Computed values

rhombohedral Bi2Se3 in R-3m, interstitial Ar by r2SCAN+rVV10 → Ar–Se nearest-neighbour bond length for charge 0 3.00 Å